dissociation of adsorbed SiBr₂Cl into SiBrCl* and Br* on Si-terminated C54 TiSi₂(111)
functional: rev-vdW-DF2
Si-Br distance in the transition state (breaking bond): 3.08 Å
magnitude of the transition state's imaginary frequency (rigid slab): 32 cm-1
net Bader charge on the adsorbate in the transition state: -0.74 e
zero-point correction to the forward barrier: -0.01 eV

zinc-blende ZnS(110), with one H2S for each top Zn, a third of them split into SH and H, Hf atom (in C6H18HfN3; bonded to 3 N, and to 2 S of the surface) of the adsorbed product of the step S-H* + Hf(NMe2)4 → S-Hf(NMe2)3* + HNMe2, coverage 0.82 per nm²
functional: r2SCAN ΔSCF on r2SCAN+rVV10 geometries
remark: not checked against measurements; the surface is metastable, as it has a lower form; the product may have lower forms; less sure for a transition metal in a compound
core-level Hf 4f7/2 binding-energy shift (relative to Hf bonded to 4 N in gaseous Hf(NMe2)4): -0.15 eV
initial-state part of the Hf 4f7/2 shift (relative to Hf bonded to 4 N in gaseous Hf(NMe2)4): 0.92 eV
final-state (screening) part of the Hf 4f7/2 shift (relative to Hf bonded to 4 N in gaseous Hf(NMe2)4): -1.07 eV

elemental silicon-I, substitutional Au atom next to an interstitial F atom (Au_Si–Fᵢ), net spin 1 μB at charge +1 and 2 μB at charge 0
functional: r2SCAN
remark: it has rearranged away from the named sites; the spin is unsure; other motions may carry the capture; such barriers missed their lab check, and real ones can be far lower
Marcus capture barrier (hole capture at charge 0): 0.07 eV

amorphous HfO₂ surface with an OH density of 6.7 nm⁻², 2,2,6,6-tetramethyl-3,5-heptanedione (enol) adsorbed, 2.39 nm² cell
functional: transition-state theory on HSE06-D3(BJ)//r2SCAN+rVV10
remark: not checked against measurements; one patch of a glass that a learned potential made
Arrhenius activation energy of molecular desorption (250 °C): 1.71 eV
log10 of the rate constant of molecular desorption in s⁻¹ (150 °C): -1.4
log10 of the rate constant of molecular desorption in s⁻¹ (250 °C): 2.5
log10 of the rate constant of molecular desorption in s⁻¹ (350 °C): 5.1
log10 of the rate constant of molecular desorption in s⁻¹ (450 °C): 7.0

gaseous CoCp2
functional: PBE0-D3(BJ)
remark: a ground state's spin is unsure
dipole moment: 0.00 D
HOMO energy: -4.39 eV
theoretical HOMO-LUMO gap: 3.19 eV
zero-point energy: 439.1 kJ/mol
standard entropy at 298 K: 394 J/(mol K)

dipolar dissociation (DD) channel e⁻ + C₂F₅Br → F⁻ + [CF₂BrCF₂]⁺ + e⁻ (gas phase), parent molecule: bromopentafluoroethane
functional: B2GP-PLYP-D3(BJ)//ωB97X-D3(BJ)
remark: not checked against measurements
thermochemical threshold energy at 0 K: 10.60 eV

AuCu3-type YTl₃, r2SCAN structure
functional: r2SCAN + Boltzmann transport with a constant relaxation time
remark: this method missed its lab check on Hall coefficients for a constant mean free path; the mean Hall coefficient's sign depends on the scattering that is assumed
ordinary weak-field Hall coefficient at 295 K (negative if electron-like): -2.76 ×10⁻¹⁰ m³/C

hydroxylated (101) surface of α-cristobalite SiO₂ with 4.9 single silanol groups nm⁻², etch step (*NH)3SiF + HCl(g) → (*NH)2SiClF + *NH2 (HCl breaking the Si-N back bond; NH in place of three of the site's O neighbours), 1.63 nm² cell
functional: RPBE//r2SCAN+rVV10
remark: r2SCAN+rVV10 missed its lab check on barriers; a higher saddle may lie on the way; the saddle covers only a later part of the step; the saddle covers only part of the step
reverse barrier (from an intermediate): 0.24 eV

gas-phase reaction Mo(MeCp)(CO)2(NO) + Si(OH)(NH2)3 → Mo(OSi(NH2)3)(CO)2(NO) + MeCpH, second reactant: a molecular model of a silanol on nitride; surface modeled: silicon nitride; MeCpH: 1-methylcyclopentadiene
functional: ωB97X-D3(BJ)
Mo-C distance (reacting bond in the first reactant): 2.33 Å
Mo-C Mayer bond order (reacting bond in the first reactant): 1.75
Hirshfeld charge on the Mo in the first reactant: 0.35 e
H-O distance (reacting bond in the second reactant): 0.96 Å
H-O Mayer bond order (reacting bond in the second reactant): 0.94

Ti-doped monoclinic HfO₂ (P21/c) with 12.5% of cation sites substituted, clamped to the polar phase's (001) plane at 0% biaxial strain, in its own lowest orientation, one quasi-random Hf28Ti4O64 cell
functional: LDA
remark: not checked against measurements
shortest edge of the pseudocubic cell: 4.937 Å
middle edge of the pseudocubic cell: 5.156 Å
longest edge of the pseudocubic cell: 5.174 Å

P21/c HfO₂ with 12.5% of the cations replaced by Fe, charge-balanced by O vacancies at 3.12% site concentration, stress-free, one quasi-random Hf28Fe4O62 cell
functional: r2SCAN+rVV10
monoclinic angle: 99.3 degrees
volume per cation site: 34.03 Å³
net spin moment of the cell (from a start with parallel spins): 20 μB

180° domain boundary on (101̄0) in wurtzite Al₀.₉₂₆Sc₀.₀₃₇B₀.₀₃₇N, the zigzag inversion boundary IDB*, one random arrangement of 216 sites
functional: r2SCAN+rVV10
remark: not checked against measurements
wall energy: 242 mJ/m²
mean barrier for the wall to move one step, held flat: 522 mJ/m²

Nb₅Pt₃O (space group P6₃/mcm, #193), r2SCAN structure
functional: PBEsol + Boltzmann transport with a constant relaxation time
remark: the same calculation in r2SCAN missed its lab check on Hall coefficients for a constant mean free path; the mean Hall coefficient's sign depends on the scattering that is assumed; may not be converged; so anisotropic that a polycrystal's value can lie far from the mean
ordinary weak-field Hall coefficient at 295 K (negative if electron-like) (field along a): -0.150 ×10⁻¹⁰ m³/C
ordinary weak-field Hall coefficient at 295 K (negative if electron-like) (field along c): 1.51 ×10⁻¹⁰ m³/C
ordinary weak-field Hall coefficient at 295 K (negative if electron-like) (averaged over directions): 0.405 ×10⁻¹⁰ m³/C

gas-phase reaction ScCl3(PH3) → ScCl3 + PH3
functional: a collision-limit estimate on ωB97M(2)//PBE0-D3(BJ)
remark: not checked against measurements
log10 of an upper bound on the high-pressure rate constant in s⁻¹ (200 °C): 6.9
log10 of an upper bound on the high-pressure rate constant in s⁻¹ (300 °C): 8.7
log10 of an upper bound on the high-pressure rate constant in s⁻¹ (400 °C): 9.9

gas-phase reaction [SnH2]2 → 2 SnH2
functional: CCSD(T)//PBE0-D3(BJ)
remark: not checked against measurements
dissociation enthalpy at 298 K: 152.4 kJ/mol

elementary step Ni(CH₃)Cl* → NiCl* + CH₃* on NiAl(110) with mixed Al/Ni termination
functional: optB88-vdW//rev-vdW-DF2
remark: the same calculation in rev-vdW-DF2 missed its lab check
activation barrier from the adsorbed reactant: 0.61 eV

amorphous phase of In-Ga-Zn-O with 10:1:1 cation stoichiometry, O atom (bonded to 3 In; 3.95 Å from the defect) at interstitial H (charge -1; as a hydroxyl; nearest metals In at 2.6 Å, Ga at 2.7 Å, In at 2.7 Å, In at 2.7 Å and In at 2.8 Å)
functional: HSE06 on r2SCAN geometries
remark: such values missed their lab check; a learned potential made the glass; it may ionize in a larger cell; metals trap two of the electrons, and in HSE06 such forms are almost never as stable as charge +1
quadrupole coupling C_Q of ¹⁷O: 6.09 MHz

substitutional Ga at the Σ5(210)[001] symmetric tilt grain boundary in fcc Al, one Ga atom per 0.18 nm² of boundary, pulled along its normal at 0 K with the lateral lattice held, 32-site bicrystal 4.0 Å across at its narrowest with boundaries 15 Å apart, strain counted from the clean bicrystal's length, tension positive
functional: RPBE
normal stress (at 0% strain): 0.1 GPa
normal stress (at 3% strain): 2.6 GPa
normal stress (at 6% strain): 4.6 GPa
normal stress (at 9% strain): 6.2 GPa
normal stress (at 9.75% strain): 6.4 GPa
normal stress (at 10.5% strain): 5.9 GPa

the gas-phase dissociative ionization e⁻ + GaMe2(SH) → GaMe2 + SH⁺ + 2 e⁻
functional: r2SCAN-D4//ωB97X-D3(BJ)
remark: not checked against measurements
thermochemical threshold energy at 0 K: 14.12 eV

gas-phase dissociation InMe2(CH2tBu) → InMe(CH2tBu) + CH3
functional: PBE0-D3(BJ)//ωB97X-D3(BJ)
remark: not checked against measurements
bond dissociation energy at 0 K: 2.60 eV

hydroxylated monoclinic ZrO2(-111), with 4.5 bridging OH per nm², reaction Hacac → acac* + H* (by O-H scission; Hacac = acetylacetone (enol)), 1.33 nm² cell
functional: HSE06-D3(BJ)//r2SCAN+rVV10
remark: r2SCAN+rVV10 missed its lab check on barriers; a lower path may exist
activation barrier (from the adsorbed state): 0.11 eV
transition-state energy (relative to the separated reactants): -1.14 eV

4H-SiC(0001), with one H on each top Si atom, after adsorbing 2.0 H per nm², reaction H(g) → H(surface), 0.98 nm² cell
functional: RPBE//r2SCAN+rVV10
remark: r2SCAN+rVV10 missed its lab check on metals; a rebuilt layer, which a real surface needn't reach; on the hexagonally stacked one of this polytype's two terraces
mean reaction energy (from zero up to this coverage): -1.58 eV

Cu₃Al (space group Pmmn, #59)
functional: r2SCAN+rVV10//rev-vdW-DF2
remark: not checked against measurements
harmonic free energy of formation at 200 °C: -0.201 eV/atom
harmonic free energy of formation at 300 °C: -0.201 eV/atom
harmonic free energy of formation at 400 °C: -0.200 eV/atom

an isolated pair of neutral Si and Ge atoms, lowest electronic state found, head-on collision, by centre-of-mass energy
functional: scalar-relativistic ωB97M-V
remark: not checked against measurements
distance of closest approach (at 1000 eV): 0.4796 Å
distance of closest approach (at 3000 eV): 0.3184 Å

MoF₆/fluorinated w-ZnO(101̄0) (11.9 F nm⁻²), coverage 0.75 per nm², reacted: split into MoOF5 (with O from the surface, on Zn) and F (on Zn), 1 Mo-F bond opened
functional: ωB97M-V//r2SCAN+rVV10
remark: not checked against measurements; the surface is metastable, as it has a lower form; other products may be lower
reactive adsorption energy from the gas (negative if exothermic): -2.08 eV

BaPtCd2 (space group Cmcm), r2SCAN structure, axes a < c < b
functional: r2SCAN with spin–orbit coupling + Boltzmann transport with a constant mean free path
remark: the same calculation in r2SCAN missed its lab check; a component's sign depends on the scattering that is assumed; so anisotropic that a polycrystal's value can lie far from the mean
ordinary weak-field Hall coefficient at 295 K (negative if electron-like) (field along a): 6.37 ×10⁻¹⁰ m³/C
ordinary weak-field Hall coefficient at 295 K (negative if electron-like) (field along b): -0.065 ×10⁻¹⁰ m³/C
ordinary weak-field Hall coefficient at 295 K (negative if electron-like) (field along c): -1.54 ×10⁻¹⁰ m³/C
ordinary weak-field Hall coefficient at 295 K (negative if electron-like) (averaged over directions): 1.59 ×10⁻¹⁰ m³/C

bare tungsten(110), reaction Ru(acac)2(CO)2 → Ru(acac)(CO)2* + acac* (Ru(acac)2(CO)2 = bis(acetylacetonato)dicarbonylruthenium), 1.48 nm² cell, gas at 10 Pa
functional: transition-state theory on rev-vdW-DF2//r2SCAN+rVV10
remark: this method missed its lab check on sticking probabilities; crowded by its periodic images; the adsorbed molecule has a nearly broken bond; the product can fall back, so it assumes a further step that takes 1 s; the saddle covers only part of the step
log10 of the net rate per site in s⁻¹, ignoring competing reactions (150 °C): 0.7
log10 of the net rate per site in s⁻¹, ignoring competing reactions (250 °C): 0.4
log10 of the net rate per site in s⁻¹, ignoring competing reactions (350 °C): 0.2
log10 of the net rate per site in s⁻¹, ignoring competing reactions (450 °C): 0.0

ruthenium monoaluminide (space group Pm3̄m, #221), phosphorus trapped by the ruthenium vacancy
functional: PBEsol on rescaled r2SCAN geometries
remark: not checked against measurements
log10 of the vacancies per host atom needed to trap half of the P (100 °C): -67.4
log10 of the vacancies per host atom needed to trap half of the P (400 °C): -38.0
log10 of the vacancies per host atom needed to trap half of the P (800 °C): -24.4

SiF₃-NHSiH₃ + NH₃ reaction in water (Si–N bond breaking, silicon nitride cluster model), 3 further explicit waters, etchant at 1 mol/L, associative path
functional: ωB97M-V/SMD//B3LYP-D4
remark: this method missed its lab check
electronic energy of the reactant complex relative to the separated reactants: -20.9 kJ/mol
electronic energy of the first intermediate relative to the separated reactants (adduct): -113.1 kJ/mol
electronic energy of the second transition state relative to the separated reactants (H transfer): -58.3 kJ/mol
electronic energy of the second intermediate relative to the separated reactants (adduct): -86.2 kJ/mol
electronic energy of the third transition state relative to the separated reactants (Si-N forms): -57.2 kJ/mol
electronic energy of the third intermediate relative to the separated reactants (adduct): -122.0 kJ/mol

ligand-exchange pathway from IrF₆ + BCl₃ to IrClF₅ + BCl₂F in the gas phase
functional: transition-state theory with Eckart tunneling on ωB97M-V//ωB97X-D3(BJ)
remark: not checked against measurements; strong spin-orbit coupling is left out
log10 of the rate constant in cm³ molecule⁻¹ s⁻¹ (100 °C, high-pressure limit): -20.9
log10 of the rate constant in cm³ molecule⁻¹ s⁻¹ (200 °C, high-pressure limit): -19.4
log10 of the rate constant in cm³ molecule⁻¹ s⁻¹ (300 °C, high-pressure limit): -18.3
log10 of the rate constant in cm³ molecule⁻¹ s⁻¹ (400 °C, high-pressure limit): -17.6

Si₃N₄/Si(111) interface with a nearby nitrogen vacancy, 1.2 Å into the amorphous Si3N4 from interface 2, at a site bonded to 3 Si, Fermi level at the VBM of Si, against N2 molecules
functional: HISS
remark: one site in one model; not checked against measurements
formation energy (charge +1): 3.99 eV
formation energy (charge 0): 4.73 eV
formation energy (charge -1): 6.03 eV

MAX-phase niobium gallium carbide, r2SCAN structure
functional: LAK
mean Fermi velocity: 5.85 ×10⁵ m/s